First-principles data

* AuGa2Se4 (P-42m), Si substituting for Ga, 1 in 8: r2SCAN+rVV10 density of states within about 0.4 eV of the Fermi level 0.408 states/eV per atom
* S5Sc5Si (C2/m), Y substituting for Sc (site 1 of 3), 1 out of 20: r2SCAN+SOC density of states within about 0.4 eV of the Fermi level 0.221 states/eV per atom